Computed values

## V_O with 2 added H near the m-HfO₂(001)/a-SiO₂ interface, 0.2 Å from interface 1, on the monoclinic HfO₂ side
DFT (r2SCAN) results
remark: one site in one model; includes a wider rearrangement of the stack; not checked against measurements
−ΔE for the capture of 2 free H atoms, with q = +1 before and after capture: 5.32 eV

## near-interface O vacancy complexed with 2 H atoms at a-Al₂O₃/monolayer MoS₂, depth in a-Al₂O₃ = 1.5 Å, relative to interface 1
HISS results
remark: one site in one model; the defect moves or rebonds away from this site; not checked against measurements
−ΔE for the capture of 2 free H atoms, with q = 0 before and after capture: 5.96 eV

## an N vacancy with added 2 H near the interface of Si3N4 on the polar faces of GaN, 1.4 Å into the GaN from interface 1, the Ga face, (0001), of GaN against Si3N4
DFT (r2SCAN) results
remark: one site in one model; a lower state of another sort isn't counted; not checked against measurements
−ΔE for the capture of 2 free H atoms, with q = -1 before and after capture: 3.77 eV

## an O vacancy with added 2 H near the interface of orthorhombic Hf0.5Zr0.5O2(100) on amorphous SiO2, 1.9 Å into the amorphous SiO2 from interface 1
HISS results
remark: one site in one model; the defect moves or rebonds away from this site; a nearby site is lower; a lower state of another sort isn't counted; the passivant doesn't stay bonded at the defect; not checked against measurements
−ΔE for the capture of 2 free H atoms, with q = +2 before and after capture: 6.97 eV
binding energy (positive if bound) relative to 2 free H atoms (Fermi level at the VBM of orthorhombic Hf0.5Zr0.5O2): 11.85 eV

## an O vacancy with added 2 H near the interface of Al2O3 on Ga-terminated GaAs(001), 0.1 Å into the amorphous Al2O3 from interface 1, the upper cation-terminated (001) face of GaAs against Al2O3
hybrid DFT (HSE06) results
remark: one site in one model; includes a wider rearrangement of the stack; a lower structure may be missing; not checked against measurements
−ΔE for the capture of 2 free H atoms, with q = +2 before and after capture: 3.66 eV
binding energy relative to 2 free H atoms (positive if bound), Fermi level at mid-gap of GaAs: 3.66 eV
binding energy relative to 2 free H atoms (positive if bound), Fermi level at the CBM of GaAs: 4.29 eV

## an O vacancy with added 2 H near the interface of SiO2 on the polar faces of Al0.25Ga0.75N, 1.0 Å into the amorphous SiO2 from interface 1, the metal face, (0001), of Al0.25Ga0.75N against SiO2
HISS results
remark: one site in one model; includes a wider rearrangement of the stack; not checked against measurements
−ΔE for the capture of 2 free H atoms, with q = +2 before and after capture: 5.83 eV
binding energy relative to 2 free H atoms (positive if bound), Fermi level at mid-gap of Al₀.₂₅Ga₀.₇₅N: 5.83 eV

## complex of one oxygen vacancy and 2 hydrogen atoms near the interface between HfO₂/SiO₂ and Si₀.₇₅Ge₀.₂₅(001) strained to the Si lattice, interface 1: top Si₀.₇₅Ge₀.₂₅(001) face/a-SiO₂, site 2.8 Å into the SiO₂
HISS results
remark: one site in one model; not checked against measurements
−ΔE for the capture of 2 free H atoms, with q = 0 before and after capture: 7.08 eV
energy gained on binding 2 isolated hydrogen atoms, Fermi level at the VBM of Si₀.₇₅Ge₀.₂₅: 7.08 eV
binding energy relative to 2 free H atoms (positive if bound), Fermi level at mid-gap of Si₀.₇₅Ge₀.₂₅: 7.08 eV
binding energy relative to 2 free H atoms (positive if bound), Fermi level at the CBM of Si₀.₇₅Ge₀.₂₅: 7.08 eV

## N vacancy decorated with 2 H atoms in the interfacial region of SiO₂ on the polar faces of GaN, 1.3 Å deep in GaN, interface 1, Ga-face (0001) GaN/SiO₂
HISS results
remark: one site in one model; the defect moves or rebonds away from this site; includes a wider rearrangement of the stack; its depth differs with its charge; not checked against measurements
−ΔE for the capture of 2 free H atoms, with q = +1 before and after capture: 5.59 eV